r2SCAN gives a Cr_Pt[0] center in A15 PtCr3 (space group Pm-3n) (cell size N_atoms = 32) (remark: doubtful) a density of states within about 0.4 eV of the Fermi level of 0.975 states/eV per atom, a spin polarisation near the Fermi level of -4.82 %, a net spin moment of the cell of 3.531 μB and a largest spin moment on one atom of 1.703 μB.